DFT results

formula & system & functional & remark & result \\
\hline
Si(100)-(2×1) surface made up of H–Si–Si–NH2 dimers with all NH2 groups on one side of the row & band of the Si-H stretch of SiH bonded to three Si (2 modes per cell) at the reacting site after the step N-H* + MoO2Cl2 → N-MoO2Cl* + HCl, cell covering 1.2 square nanometres & r2SCAN+rVV10 & the product may have lower forms & lowest harmonic normal-mode frequency within the band 2152 cm^-1; position of the band's highest-lying mode in the harmonic approximation 2176 cm^-1 \\
amorphous SiO2 slab bearing 4.1 OH per square nanometer of surface & band of the rock of CH3 bonded to N (the 3rd highest in wavenumber of 3 such; 4 modes per cell) at the reacting site before the step O-H* + O-Hf(C5H5)(NMe2)2* → (O)2Hf(C5H5)(NMe2)* + HNMe2 (earlier: HfCp(NMe2)3 binds at O-H and loses NMe2 as HNMe2), cell covering 1.5 square nanometres & r2SCAN+rVV10 & such values missed their lab check in r2SCAN+rVV10; one small patch, and a learned potential made the glass & lowest harmonic normal-mode frequency within the band 1066 cm^-1; position of the band's highest-lying mode in the harmonic approximation 1102 cm^-1; harmonic vibrational frequency for an electric field normal to the surface 1080 cm^-1; harmonic wavenumber for an electric field parallel to the surface 1070 cm^-1 \\